Calculated properties

monoclinic ordered Sn₀.₅Ge₂.₅N₄ [Pm] by GGA-PBEsol (remark: doubtful) → mh* (harmonic average over directions) 4.620 m₀